DFT results

F2 adsorbed on a free sheet of graphene, coverage 0.77 per nm², intact by r²SCAN+rVV10 (remark: at best metastable, as a reacted form is lower in r2SCAN+rVV10) → smallest interatomic distance between non-bonded adsorbate F and surface C atoms 2.35 Å, largest change in F-F bond length on adsorption 0.176 Å